First-principles data

crystal & symmetry & system & functional & remark & surface energy [J/m²] \\
\hline
SrLaCuSe3 (010) & No. 11 & 6.2 Å film & HISS+SOC & doubtful: it includes the strain energy of another functional's geometry & 0.78 \\
CsCuSe (100) & No. 63 & 8.2 Å film & r²SCAN+rVV10+SOC & doubtful: it includes the strain energy of another functional's geometry & 0.38 \\
LaPt2Zn2 (100) & No. 139 & 4.0 Å film & PET-OMAD-S (machine-learned potential) & - & 1.12 \\
Sr8Ca (001) & No. 139 & 8.8 Å film & DFT (r2SCAN) & - & 0.38 \\
NiAs-type IrSn (010) & - & 10.3 Å film & hybrid DFT (HSE06) & doubtful: it includes the strain energy of another functional's geometry & 1.33 \\
Ta2WC3 (001) & No. 139 & 19.8 Å film & HSE03 & doubtful: it includes the strain energy of another functional's geometry & 1.35 \\
Rb2SbF5 (rubidium pentafluoroantimonate) & No. 63 & (001) slab, 6.8 Å film & r²SCAN+D4 & doubtful: it includes the strain energy of another functional's geometry & 0.31 \\
BaMg2P2O8 & P-3 & (10-11) surface, 8.0 Å film & r²SCAN+D3(BJ)-ATM & doubtful: it includes the strain energy of another functional's geometry & 0.54 \\
ScBiO4 (001) & No. 13 & 5.3 Å film & DFT (r2SCAN) & - & 1.28 \\
TaPd3 (001) & No. 59 & 4.8 Å film & DFT (r2SCAN) & - & 1.75 \\
Ba2ThCu2S5 (010) & No. 12 & 6.1 Å film & hybrid DFT (HSE06) & - & 0.85 \\
CsRbAuP (010) & No. 40 & 19.0 Å film & MS-B86bl & doubtful: it includes the strain energy of another functional's geometry & 0.33 \\
SrZn2InGa & I4mm & (100) surface, 6.6 Å film & r²SCAN+SOC & doubtful: it includes the strain energy of another functional's geometry & 0.91 \\
LaSc2Al3 & P4/mmm & (110) surface, 12.2 Å film & DFT (PBEsol) & - & 1.25 \\
SrZn2 (11-20) & No. 191 & 11.1 Å film & PET-OMAD-S (machine-learned potential) & - & 0.71 \\
Hf3Mn2Pd & P4/mmm & (110) surface, 9.0 Å film & hybrid DFT (HSE06) & doubtful: it includes the strain energy of another functional's geometry & 0.81 \\